Simulation summary

Formula, System, Method, Remark, "Energy change on moving Ge from the film's middle to the site, negative if favorable [eV per Ge]"
free-standing (001) slab of antipolar orthorhombic (Pbca) Hf0.5Zr0.5O2 with 6 cation layers, "indexed on a 10.0 × 5.2 × 5.1 Å cell, Hf and Zr in alternate planes, bare, doped with 1 Ge for Hf per 53 Å² cell, dopants in the second cation layer", one-shot HSE06 on r²SCAN+rVV10 orbitals and geometries, the same calculation in r2SCAN+rVV10 missed its lab check, -0.875